the reaction Pt(CH2CHCH2)2* → Pt(CH2CHCH2)* + CH2CHCH2* on Si-terminated PtSi(011) (axes b < a < c) precovered with 5.7 Cl per nm², 1.58 nm² cell by rev-vdW-DF2 (remark: the saddle is mainly another motion than the bond's breaking) => TS Pt···C distance (bond cleavage) 3.43 Å, imaginary frequency of the transition state (magnitude, rigid slab) 63 cm^-1, Bader charge on the adsorbate in the transition state (net) -1.41 e, ZPE difference between transition state and initial state -0.05 eV